Crystal  Space group  Theory  Calculated minimum direct gap minus fundamental gap with the LAK functional [eV]
ZnAl2Se4  I-4  LAK  0.00
LiLa2SbO6  P21/c  LAK  0.23